Simulation summary

tetragonal (P42/nmc) ZrO2 with Lu on 6.25% of the cation sites and compensating vacancies on 1.56% of the O sites, clamped to the polar phase's (111) plane at 0% biaxial strain, in its own lowest orientation, one quasi-random Zr30Lu2O63 cell by r2SCAN+rVV10 → mean Bader charge of Lu 2.24 e, mean Bader charge of Zr 2.69 e, mean Bader charge of O -1.35 e
P21/c monoclinic phase of HfO2 with Lu dopants on 12.5% of cation sites and Nb co-dopants on 12.5%, zero external stress, random alloy modelled by one Hf24Lu4Nb4O64 SQS by r2SCAN+rVV10 → mean Bader charge of Lu 2.21 e, mean Bader charge of Hf 2.72 e, mean Bader charge of Nb 2.88 e, mean Bader charge of O -1.34 e
Lu,Ta:Hf0.5Zr0.5O2, orthorhombic Pbcn, 12.5% Lu + 12.5% Ta on cation sites, zero external stress, random alloy modelled by one Hf12Zr12Lu4Ta4O64 SQS by r2SCAN+rVV10 → mean Bader charge of Lu 2.23 e, mean Bader charge of Hf 2.73 e, mean Bader charge of Zr 2.70 e, mean Bader charge of Ta 3.05 e, mean Bader charge of O -1.35 e
tetragonal (P42/nmc) Hf0.5Zr0.5O2 with Lu on 6.25% of the cation sites and compensating vacancies on 1.56% of the O sites, clamped to the polar phase's (111) plane at -2% biaxial strain, in its own lowest orientation, one quasi-random Hf15Zr15Lu2O63 cell by r2SCAN+rVV10 (remark: the tetragonal cell is distorted, and is tetragonal only on average) → mean Bader charge of Lu 2.23 e, mean Bader charge of Hf 2.73 e, mean Bader charge of Zr 2.69 e, mean Bader charge of O -1.36 e